First-principles data

We ran rev-vdW-DF2 on CH₃CH(CH₃)OH coadsorbed with EtCp on Mo(110) (EtCp preadsorbed at 2.3 nm⁻²) (simulation cell of 1.75 nm² in the surface plane) and found that its d(O_ads–Mo_surf), shortest is 2.29 Å, its carbon–carbon bond length in the adsorbate is 1.52 Å and its intramolecular C–O bond length of the adsorbed species is 1.46 Å.